Crystal, Case, Theory, Remark, Energy required to break the bond at T = 0 K [eV]
the gas-phase dissociation BHCl → BH + Cl, -, r2SCAN-D4//ωB97X-D3(BJ), not checked against measurements, 4.97
gas-phase dissociation InMe2(Me-amd) → InMe(Me-amd) + CH3, "Me-amd: N,N'-dimethylacetamidinato", r2SCAN-D4//ωB97X-D3(BJ), not checked against measurements, 2.49
gas-phase dissociation Ru(CO)2(PMe3) → Ru(CO)(PMe3) + CO, -, r2SCAN-D4//ωB97X-D3(BJ), not checked against measurements; a ground state's spin is unsure, 2.11
gas-phase dissociation BCl3(py) → BCl2(py) + Cl, py: pyridine, r2SCAN-D4//ωB97X-D3(BJ), not checked against measurements, 3.53
gas-phase dissociation Cu(OEt) → Cu + OEt, -, ωB97M-V//ωB97X-D3(BJ), not checked against measurements; a structure keeps a stray imaginary mode, 2.48
dissociation of HfH3 into HfH2 and H in the gas phase, -, PBE0-D3(BJ)//ωB97X-D3(BJ), not checked against measurements, 3.11
the gas-phase dissociation (CH2SiCl2)2 → C2H4Cl3Si2 (SMILES Cl[Si]1C[Si](Cl)(Cl)C1) + Cl, "parent molecule: 1,1,3,3-tetrachloro-1,3-disilacyclobutane", ωB97M-V//ωB97X-D3(BJ), not checked against measurements, 4.81
the gas-phase dissociation COI2 → CI2 + O, -, r2SCAN-D4//ωB97X-D3(BJ), not checked against measurements, 7.45
the gas-phase dissociation TaCl5(thf) → TaCl4(thf) + Cl, thf: tetrahydrofuran, r2SCAN-D4//ωB97X-D3(BJ), not checked against measurements, 3.88
gas-phase dissociation SiF3(acac) → SiF3 + acac, acac: acetylacetonato, B2GP-PLYP-D3(BJ)//ωB97X-D3(BJ), not checked against measurements, 4.79
gas-phase dissociation TeH(OSiMe3) → TeH + OSiMe3, -, B2GP-PLYP-D3(BJ)//ωB97X-D3(BJ), not checked against measurements, 2.70
gas-phase dissociation Mo(O)MeCl → Mo(O)Me + Cl, -, PBE0-D3(BJ)//ωB97X-D3(BJ), not checked against measurements, 4.63